Computed values

Within transition-state theory on ωB97M-V//r²SCAN+rVV10, the reaction RuCpEt(CO)2 → Ru(C5H5)Et(CO)* + CO (RuCpEt(CO)2 = dicarbonyl(cyclopentadienyl)(ethyl)ruthenium) on a-SiO₂ (4.1 OH/nm²) (1.45 nm² supercell, gas pressure 10 Pa) (remark: r2SCAN+rVV10 missed its lab check on sticking probabilities; one patch of a glass that a learned potential made; the slab has a lower form; with estimated vibrations) is found to have a log10 of the net turnover frequency in s⁻¹ at 150 °C, neglecting competing reactions of -14.2, a log10 of the net turnover frequency in s⁻¹ at 250 °C, neglecting competing reactions of -11.7, a log10 of the net turnover frequency in s⁻¹ at 350 °C, neglecting competing reactions of -10.0 and a log10 of the net turnover frequency in s⁻¹ at 450 °C, neglecting competing reactions of -8.7. The reaction N-H* + Mo(MeCp)(CO)2(NO) → N-Mo(CO)2(NO)* + MeCpH (Mo(MeCp)(CO)2(NO) = dicarbonyl(methylcyclopentadienyl)(nitrosyl)molybdenum) at a full inhibitor layer of acetylacetone (enol) (bound by Hacac + NH2* → C5H7O2* + NH3; 3.4 per nm²), less one molecule per cell, on a-Si₃N₄ slab terminated by NH₂ (4.3 nm⁻²) and NH (4.3 nm⁻²) (1.16 nm² supercell, gas pressure 10 Pa) was studied in transition-state theory on HSE06-D3(BJ)//r²SCAN+rVV10 (remark: not checked against measurements; an unconfirmed saddle; its edge-sharing tetrahedra may be unusually reactive; one patch of a glass that a learned potential made; the separated products may be too high; the slab has a lower form; with estimated vibrations), where its log10 of the net turnover frequency in s⁻¹ at 150 °C, neglecting competing reactions equals -24.1, its log10 of the net turnover frequency in s⁻¹ at 250 °C, neglecting competing reactions equals -19.9 and its log10 of the net turnover frequency in s⁻¹ at 350 °C, neglecting competing reactions equals -17.1. Within transition-state theory on r²SCAN+rVV10, the reaction Ru(EtCp)2 → C14H17Ru* + H* (by C-H scission; Ru(EtCp)2 = bis(ethylcyclopentadienyl)ruthenium) at a full inhibitor layer of butanal (bound by butanal → C4H7O* + ½ H2; 3.8 per nm²) on bare (0001) face of ruthenium (1.57 nm² supercell, gas pressure 10 Pa) (remark: not checked against measurements; assumes that the H is carried off; the inhibitors move aside, over an unknown barrier; with estimated vibrations) is found to have a log10 of the net turnover frequency in s⁻¹ at 150 °C, neglecting competing reactions of -8.2, a log10 of the net turnover frequency in s⁻¹ at 250 °C, neglecting competing reactions of -7.0 and a log10 of the net turnover frequency in s⁻¹ at 350 °C, neglecting competing reactions of -6.1. Within transition-state theory on r²SCAN+rVV10, the reaction [C4H9O3P]H* + Hf(NEtMe)4 → [C4H9O3P]Hf(NEtMe)3* + HNEtMe (Hf(NEtMe)4 = tetrakis(ethylmethylamido)hafnium) at a full inhibitor layer of butylphosphonic acid (bound by BuPO3H2 → PC4H10O3* + ½ H2; 5.4 per nm²), less one molecule per cell, on bare (111) face of copper (1.48 nm² supercell, gas pressure 10 Pa) (remark: not checked against measurements; a chelated product may be lower; a product has no bond to the surface, and might desorb; an unconfirmed saddle; the reference layer relaxed to a lower form; the separated products may be too high; with estimated vibrations) is found to have a log10 of the net turnover frequency in s⁻¹ at 150 °C, neglecting competing reactions of -16.4, a log10 of the net turnover frequency in s⁻¹ at 250 °C, neglecting competing reactions of -14.4 and a log10 of the net turnover frequency in s⁻¹ at 350 °C, neglecting competing reactions of -13.0. Within transition-state theory on optB88-vdW//r²SCAN+rVV10, the reaction Hf(NMe2)4 → Hf(NMe2)3* + NMe2* (Hf(NMe2)4 = tetrakis(dimethylamido)hafnium) at a full inhibitor layer of (dimethylamino)trimethylsilane (bound by SiMe3(NMe2) + H* → SiC3H9* + C2H7N; 2.7 per nm²) on amorphous MoO₃ slab with a surface OH density of 4.1 per nm², modeling the native oxide on molybdenum (1.46 nm² supercell, gas pressure 10 Pa) (remark: not checked against measurements; a surface atom is drawn up, over an unknown barrier; from a constrained structure, not a true saddle; one patch of a glass that a learned potential made; the product can fall back, so it assumes a further step that takes 1 s; with estimated vibrations) is found to have a log10 of the net turnover frequency in s⁻¹ at 150 °C, neglecting competing reactions of -8.0, a log10 of the net turnover frequency in s⁻¹ at 250 °C, neglecting competing reactions of -9.5 and a log10 of the net turnover frequency in s⁻¹ at 350 °C, neglecting competing reactions of -10.6. The reaction [C7H5O]* + Mo(CO)6 → [C7H5O]Mo(CO)5* + CO at a full inhibitor layer of benzaldehyde (bound by benzaldehyde → C7H5O* + ½ H2; 2.0 per nm²) on bare (110) face of tungsten (1.48 nm² supercell, gas pressure 10 Pa) was studied in transition-state theory on r²SCAN+rVV10 (remark: not checked against measurements; with estimated vibrations), where its log10 of the net turnover frequency in s⁻¹ at 150 °C, neglecting competing reactions equals -11.6, its log10 of the net turnover frequency in s⁻¹ at 250 °C, neglecting competing reactions equals -9.9 and its log10 of the net turnover frequency in s⁻¹ at 350 °C, neglecting competing reactions equals -8.7. The reaction MoCl5 → MoCl4* + Cl* at a full inhibitor layer of pyrrole (bound by pyrrole → C4H4N* + ½ H2; 4.6 per nm²) on bare (110) face of molybdenum (1.54 nm² supercell, gas pressure 10 Pa) was studied in transition-state theory on rev-vdW-DF2//r²SCAN+rVV10 (remark: not checked against measurements; each molecule is taken to wait as the bound ion; from a constrained structure, not a true saddle; the adsorbed precursor is ionized, so this holds only at about one per cell; the inhibitors move aside, over an unknown barrier; the product can fall back, so it assumes a further step that takes 1 s; the top may be a constrained point on the way into the layer; with estimated vibrations), where its log10 of the net turnover frequency in s⁻¹ at 250 °C, neglecting competing reactions equals -2.2, its log10 of the net turnover frequency in s⁻¹ at 400 °C, neglecting competing reactions equals -1.9 and its log10 of the net turnover frequency in s⁻¹ at 550 °C, neglecting competing reactions equals -3.9. Within transition-state theory on ωB97M-V//r²SCAN+rVV10, the reaction [C2H5O]* + Ru(tmm)(CO)3 → [C2H5O]Ru(tmm)(CO)2* + CO (Ru(tmm)(CO)3 = tricarbonyl(trimethylenemethane)ruthenium) at a full inhibitor layer of ethanol (bound by EtOH + OH* → C2H5O* + H2O; 5.4 per nm²), less one molecule per cell, on a-Al₂O₃ (7.2 OH/nm²) (1.11 nm² supercell, gas pressure 10 Pa) (remark: not checked against measurements; a spectator ligand has slipped on or left its metal; from a constrained structure, not a true saddle; one patch of a glass that a learned potential made; the separated products may be too high; the slab has a lower form; the true top may be higher; with estimated vibrations) is found to have a log10 of the net turnover frequency in s⁻¹ at 150 °C, neglecting competing reactions of -19.0, a log10 of the net turnover frequency in s⁻¹ at 250 °C, neglecting competing reactions of -15.7 and a log10 of the net turnover frequency in s⁻¹ at 350 °C, neglecting competing reactions of -13.4. Within transition-state theory on optB88-vdW//r²SCAN+rVV10, the reaction O-H* + MoCl5 → O-MoCl4* + HCl at a full inhibitor layer of acetylacetone (enol) (bound by Hacac + OH* → C5H7O2* + H2O; 3.0 per nm²) on hydroxylated m-ZrO₂(-111) slab carrying 4.5 bridging OH per nm² (1.33 nm² supercell, gas pressure 10 Pa) (remark: not checked against measurements; an unconfirmed saddle; the adsorbed precursor is ionized, so this holds only at about one per cell; with estimated vibrations) is found to have a log10 of the net turnover frequency in s⁻¹ at 250 °C, neglecting competing reactions of -13.6, a log10 of the net turnover frequency in s⁻¹ at 400 °C, neglecting competing reactions of -10.7 and a log10 of the net turnover frequency in s⁻¹ at 550 °C, neglecting competing reactions of -8.8. The reaction HfCl4 → HfCl3* + Cl* at a full inhibitor layer of acetic acid (bound by AcOH → C2H3O2* + ½ H2; 7.2 per nm²), less one molecule per cell, on bare Pt(111) (1.67 nm² cell, gas at 10 Pa) was studied in transition-state theory on r²SCAN+rVV10 (remark: not checked against measurements; an inhibitor lifts off the surface, over an unknown barrier; includes a rearrangement of the surface; the inhibitors move aside, over an unknown barrier; the product can fall back, so it assumes a further step that takes 1 s; with estimated vibrations), where its log10 of the net turnover frequency in s⁻¹ at 150 °C, neglecting competing reactions equals 4.0, its log10 of the net turnover frequency in s⁻¹ at 250 °C, neglecting competing reactions equals 1.8 and its log10 of the net turnover frequency in s⁻¹ at 350 °C, neglecting competing reactions equals -0.4. The reaction Si-H* + SiMe3(NMe2) → Si-NMe2* + SiHMe3 (SiMe3(NMe2) = (dimethylamino)trimethylsilane) on H-terminated Si(100)-(2×1), one H per surface dimer atom (1.18 nm² supercell, gas pressure 10 Pa) was studied in transition-state theory on r²SCAN+rVV10 (remark: this method missed its lab check on sticking probabilities; with estimated vibrations), where its log10 of the net turnover frequency in s⁻¹ at 150 °C, neglecting competing reactions equals -14.8, its log10 of the net turnover frequency in s⁻¹ at 250 °C, neglecting competing reactions equals -12.6, its log10 of the net turnover frequency in s⁻¹ at 350 °C, neglecting competing reactions equals -11.0 and its log10 of the net turnover frequency in s⁻¹ at 450 °C, neglecting competing reactions equals -9.8. The reaction O-H* + HfCp2Me2 → O-Hf(C5H5)Me2* + CpH (HfCp2Me2 = bis(cyclopentadienyl)dimethylhafnium) at a full inhibitor layer of acetylacetone (enol) (bound by Hacac + OH* → C5H7O2* + H2O; 3.3 per nm²), less one molecule per cell, on a-HfO₂ (6.7 OH/nm²) (1.19 nm² supercell, gas pressure 10 Pa) was studied in transition-state theory on optB88-vdW//r²SCAN+rVV10 (remark: not checked against measurements; from a constrained structure, not a true saddle; one patch of a glass that a learned potential made; the final products' energy is unknown; with estimated vibrations), where its log10 of the net turnover frequency in s⁻¹ at 150 °C, neglecting competing reactions equals -42.1, its log10 of the net turnover frequency in s⁻¹ at 250 °C, neglecting competing reactions equals -34.6 and its log10 of the net turnover frequency in s⁻¹ at 350 °C, neglecting competing reactions equals -29.4. Within transition-state theory on r²SCAN+rVV10, the reaction [C4H12NSi]* + Ru(tmm)(CO)3 → [C4H12NSi]Ru(tmm)(CO)2* + CO (Ru(tmm)(CO)3 = tricarbonyl(trimethylenemethane)ruthenium) at a full inhibitor layer of bis(dimethylamino)dimethylsilane (bound by SiMe2(NMe2)2 + H* → SiC4H12N* + C2H7N; 3.1 per nm²) on a-Ta₂O₅ (4.7 OH/nm²) (1.27 nm² supercell, gas pressure 10 Pa) (remark: not checked against measurements; an unconfirmed saddle; one patch of a glass that a learned potential made; the slab has a lower form; with estimated vibrations) is found to have a log10 of the net turnover frequency in s⁻¹ at 150 °C, neglecting competing reactions of -17.4, a log10 of the net turnover frequency in s⁻¹ at 250 °C, neglecting competing reactions of -14.2 and a log10 of the net turnover frequency in s⁻¹ at 350 °C, neglecting competing reactions of -12.0.